First-principles data

compound	symmetry	case	method	remark	result
the aqueous cleavage of the Si-O bond of Si(OH)F2-OSiH3 (a cluster model of SiO2) by HF2⁻ with NH4⁺	-	3 further explicit waters, etchant at 1 mol/L, its parts already together, associative path	r2SCAN-D4/SMD//B3LYP-D4	this method missed its lab check	Gibbs free energy barrier at 25 °C (largest rise from the reactants or any preceding minimum) 36.8 kJ mol⁻¹; log10 of the reaction rate per bond in 1/s from the Eyring equation at 25 °C with the preassociated etchant complex at 1 M 6.3
non-crystalline In–Ga–Zn oxide with [In]:[Ga]:[Zn] = 1:3:2	-	Zn atom (bonded to 4 O and 1 H; to 4 O without the defect; 2.05 Å from the defect) at interstitial H (charge -1; as H on metal; nearest metals Ga at 1.6 Å, Zn at 2.0 Å, Ga at 2.6 Å, Ga at 2.9 Å and Ga at 3.0 Å)	HSE06 on r2SCAN geometries	such values missed their lab check; a learned potential made the glass; usually not the lowest form at this charge	⁶⁷Zn NMR quadrupolar coupling parameter C_Q 24.4 MHz
gas-phase dissociation ZrCl(OEt) → Zr(OEt) + Cl	-	-	ωB97M-V//ωB97X-D3(BJ)	not checked against measurements; a ground state's spin is unsure	BDE at 0 K 5.08 eV
β-Si3N4	P63/m, hexagonal	substitutional Cr on the Si site, charge +1, spin 1/2, about Cs symmetry, nucleus: Si with 4 N at 1.72 to 1.76 Å, 3.04 Å from the atom with the most spin, mean of 3 alike	PBEsol on HSE06 geometries	the isotropic part lacks core polarization	A_iso(²⁹Si) -25.4 MHz; ²⁹Si dipolar hyperfine coupling T (A∥ = a_iso + 2T) -1.83 MHz
alpha-Al2O3	R-3c, rhombohedral	substitutional F on the O site next to an O vacancy defect, 0 charge state, S = 1/2, symmetry close to C1	DD-PBE0 on HSE06 geometries	-	net unpaired spin on all aluminum atoms combined 0.69 electrons; net unpaired spin on all fluorine atoms combined 0.09 electrons; net unpaired spin on all oxygen atoms combined 0.22 electrons
gas-phase dissociative ionization e⁻ + Al(OiPr) → Al⁺ + OiPr + 2 e⁻	-	-	CCSD(T)//ωB97X-D3(BJ)	not checked against measurements	thermochemical threshold at 0 K 11.13 eV
gaseous MoCp2Cl2	-	-	ωB97M-V//PBE0-D3(BJ)	-	2S+1 of the ground state 1
Si3H8* → SiH3SiHSiH3* + H* on the Si-terminated (10-11) surface of hexagonal MoSi2	-	-	RPBE//rev-vdW-DF2	not checked against measurements	reaction energy for separately adsorbed reactants and products -0.77 eV
clean Si(001)-2×1	-	band of the Si-H stretch of SiH bonded to two Cl and Ge (one mode per cell) at the reacting site after the step SiH2Cl2(g) → SiHCl2* + H* (at the two atoms of one dimer (bare Si and bare Ge)), 2.4 nm² cell	GGA-PBEsol	the product may have lower forms	⟨d⟩ of the stretching bonds 1.496 Å
the reaction Co(CO)3(NO)(g) → Co(s) + 3 CO(g) + NO(g)	-	-	RPBE//rev-vdW-DF2	this method missed its lab check, putting depositions too far uphill	electronic contribution to the reaction energy 3.52 eV; reaction free energy at 200 °C with each gas at 1 bar 1.32 eV; reaction free energy at 300 °C with each gas at 1 bar 0.90 eV; reaction free energy at 400 °C with each gas at 1 bar 0.49 eV
4H-SiC	-	substitutional Pd on the C site, 4H structure, h site of the C sublattice, defect charge +2, 1 × 10^20 defects per cm³, scattering by free carriers omitted	r2SCAN + T-matrix and Boltzmann transport	this method missed its lab check on dopants that give free carriers; the defect's scattering is probably a little low	in-plane (⊥ c) lattice thermal conductivity at 300 K 160 W m-1 K-1; lattice thermal conductivity along the c axis at 300 K 147 W m-1 K-1
O_i in amorphous In2O3	-	at a site where it rests at charge 0 as a peroxide ion, with O bonded to In at 2.13 Å, and O bonded to In at 2.11 Å, In at 2.17 Å	HISS	a learned potential made the glass; not checked against measurements, and a related check on crystals missed; a single hole may be bound too weakly; one site in one model; includes a lasting rearrangement of the glass	defect correlation energy U_eff -0.70 eV
Ga2O3 (amorphous)	-	Ga atom (bonded to 5 O; 2.81 Å from the defect) at interstitial H (charge -1; as H on metal; nearest metals Ga at 1.6 Å, Ga at 1.9 Å, Ga at 2.8 Å, Ga at 2.9 Å and Ga at 2.9 Å)	r²SCAN	not checked against measurements; a learned potential made the glass; usually not the lowest form at this charge; without the cell's charged background, about 0.2 eV higher per unit of positive charge; with the core hole its sign may differ	initial-state ΔBE(Ga 1s) vs. the Ga mean in the defect-free film 0.02 eV; Ga 1s binding energy shift without final-state effects, relative to the same atom in the absence of the defect 0.04 eV
reduced-density amorphous InGaZnO4 (ρ = 5.53 g cm⁻³)	-	In atom (bonded to 6 O; to 5 O without the defect; 2.50 Å from the defect) at interstitial H (charge -1; as a hydroxyl; nearest metals In at 2.5 Å, Ga at 2.5 Å, Ga at 2.6 Å, Zn at 2.6 Å and In at 3.1 Å)	HSE06 on r2SCAN geometries	such values missed their lab check, which had only other elements; a learned potential made the glass; metals trap two of the electrons, and in HSE06 such forms are almost never as stable as charge +1; includes a lasting rearrangement of the glass	¹¹⁵In nuclear quadrupole coupling constant (C_Q) 185 MHz
aqueous conversion of [Mn(HO2)2(H2O)4]⁺ (octahedral, quintet, ligand bound by 2 O, protonated at O ×2) to [Mn(HO2)2(H2O)3]⁺ (square pyramidal, quintet, ligand bound by 2 O, protonated at O ×2)	-	balanced by liquid water; ligand, in any protonation state: peroxide	ωB97M-V/SMD//B3LYP-D4 with no outer waters	not checked against measurements	standard-state Gibbs free energy change (25 °C) 15.8 kJ mol⁻¹
CFBrI → CFBr + I (gas phase)	-	-	r2SCAN-D4//ωB97X-D3(BJ)	not checked against measurements	BDE at 0 K 1.55 eV